L12 TaRh$_{3}$(111), 13.3 Å film | r2SCAN+D3(BJ) | density of states within about 0.2 eV of the Fermi level 0.746 states/eV per atom
CaTlInPbBr$_{6}$ (R3, rhombohedral) | r2SCAN meta-GGA | mean electron effective mass 1.16 m_e
ordered Cd$_{0.5}$Zn$_{0.5}$S, thin film exposing the (110) face, about 10 Å thick ({21-30} on the underlying hexagonal axes), with O for the outermost S | HSE06 hybrid DFT | electron affinity 3.70 eV
MgCd3Te4 (Pm-3m) | PET-OMat-S (machine-learned potential) | volume 28.4 Å³/atom
CaCu$_{2}$Al$_{2}$(100) (P4/nmm, tetragonal), 4.1 Å film | r2SCAN meta-GGA | work function 3.57 eV
Fe2CoPd3 (P4/mmm), (110) surface, 11.2 Å film | HSE06 hybrid DFT | net magnetic moment 1.63 μB/atom
Hf$_{2}$ZnN(11$\bar{2}$0) (R$\bar{3}$m, rhombohedral), 8.0 Å film | r2SCAN+SOC | work function 3.30 eV
PtNi$_{5}$GeSi$_{5}$ (Pm, monoclinic), neutral Ni monovacancy (site 1 of 5), 24-atom cell | r2SCAN meta-GGA | density of states within about 0.4 eV of the Fermi level 0.277 states/eV per atom
Ca$_{5}$Sn$_{2}$Sb (Fmmm, orthorhombic), In-for-Sn substitution, 1 in 8 | GGA-PBEsol | density of states within about 0.4 eV of the Fermi level 0.414 states/eV per atom
CdAlBiTe (R3m, rhombohedral), Br-for-Te substitution, 1 in 7 | HSE06 hybrid DFT | computed widest gap near the Fermi level 0.408 eV | computed gap between filled and empty levels 0.000 eV
LaYRuCu (F$\bar{4}$3m, cubic) | r2SCAN+SOC | density of states within about 0.2 eV of the Fermi level 0.635 states/eV per atom | mean Fermi velocity 4.811 10⁵ m/s
CsH5P2O8 (P-1), neutral O vacancy (site 7 of 8), 32-atom cell | HSE06 hybrid DFT | computed widest gap near the Fermi level 7.555 eV | computed gap between filled and empty levels 7.555 eV